Simulation summary

MnSe₃Sn [R3, no. 146], -2% strain applied along the [0001] axis by PBE -> mean transverse strain 0.388 %
SnPtS2Se2 [P3m1], +2.4% uniaxial strain along [1-100] by r²SCAN+D3(BJ) -> mean transverse strain -0.800 %